Calculated properties

| crystal | symmetry | method | remark | formation energy [eV/atom] |
|---|---|---|---|---|
| trigonal chromium iron phosphide (CrFeP2) | P-3m1 | DFT-PBEsol | - | -0.55 |
| tetragonal SiGa | I-4m2 | DFT (LDA) | doubtful: it includes the strain energy of another functional's geometry | 0.22 |
| EuNi4C | P6/mmm | PBE+U | - | -0.06 |
| monoclinic tantalum niobium carbide (Ta3NbC4) | C2/m | PW91 | doubtful: it includes the strain energy of another functional's geometry | -0.67 |